* Mg2HgMnTe4 [P3m1]: M08-SO (remark: not the ground state) reflectance at 589 nm 16.66 %, refractive index at 589 nm 2.379, extinction coefficient at 589 nm 0.000, refractive index at 193 nm 2.493, extinction coefficient at 193 nm 1.185
* Pb2H3Cl [P-3m1, #164], fixed Pb2H3Br cell: PBEsol reflectance at 589 nm 42.99 %, refractive index at 589 nm 3.813, extinction coefficient at 589 nm 1.894, refractive index at 193 nm 0.952, extinction coefficient at 193 nm 2.115
* CsInBiH [P3m1, #156], +2% biaxial strain parallel to (0001): WC reflectance at 589 nm 38.64 %, refractive index at 589 nm 3.567, extinction coefficient at 589 nm 1.548, refractive index at 193 nm 0.759, extinction coefficient at 193 nm 1.273
* Ti3WCN2 [Imm2, #44]: r²SCAN reflectance at 589 nm 53.11 %, refractive index at 589 nm 2.966, extinction coefficient at 589 nm 3.094, refractive index at 193 nm 1.838, extinction coefficient at 193 nm 1.980
* NbCo3Ge2 [P63/mmc, #194]: PBEsol reflectance at 589 nm 55.11 %, refractive index at 589 nm 4.105, extinction coefficient at 589 nm 3.243, refractive index at 193 nm 2.247, extinction coefficient at 193 nm 2.274
* A7 P, -3% biaxial strain parallel to (0001): MS-B86bl reflectance at 589 nm 58.12 %, refractive index at 589 nm 4.825, extinction coefficient at 589 nm 3.486, refractive index at 193 nm 1.409, extinction coefficient at 193 nm 3.313; vs measured: unstrained P (yellow, I-43m): refractive index 2.1168
* Ru2NiAl3 [P4/mmm]: PBEsol reflectance at 589 nm 45.58 %, refractive index at 589 nm 2.382, extinction coefficient at 589 nm 2.464, refractive index at 193 nm 2.462, extinction coefficient at 193 nm 1.582
* Y2Zn17 [R-3m, #166], +2.4% biaxial strain parallel to (0001): optB86b-vdW reflectance at 589 nm 70.51 %, refractive index at 589 nm 3.569, refractive index at 193 nm 0.351, extinction coefficient at 193 nm 1.990